Calculated properties

Formula & Space group & System & Method & Result & observed \\
\hline
Zr$_2$Si$_2$AsSe & P4/nmm, no. 129 & - & r2SCAN & calculated bandgap 0.00 eV & - \\
In2Si2O7 & P21/c & - & HSE06 & calculated minimum direct band gap 4.78 eV; crystallographic density D$_x$ 5.05 g/cm³; decomposition energy (negative if stable) -9 meV per atom & In2Si2O7 (C2/m): density = 5112 kg/m³ \\
HfGaSe$_3$ & R-3, no. 148 & - & r²SCAN+D4 & shear elastic modulus 19 GPa; modulus of elasticity 48 GPa & - \\
Cu$_2$SrSi & P6$_3$/mmc, no. 194 & (10-13) slab & r2SCAN & γ$_{surf}$ 1.03 J/m2 & - \\
Au$_6$V$_2$Ti$_2$N$_3$ & R-3m, no. 166 & (0001) slab & r2SCAN & γ$_{surf}$ 0.94 J/m2 & - \\
Cu$_4$Pt$_8$Y & I4/mmm, no. 139 & (101) slab & r2SCAN & γ$_{surf}$ 1.54 J/m2 & - \\
Zr$_2$GeO$_6$ & C2/c, no. 15 & (31-2) slab & r2SCAN & γ$_{surf}$ 1.24 J/m2 & - \\
V$_7$Te$_{10}$ & P-1, no. 2 & - & r²SCAN+rVV10 & net magnetization 0.89 μ_B/atom & - \\